PBEsol run on (110)-oriented BeCu surface (#221), 20.7 Å slab finished: work function Φ = 5.15 eV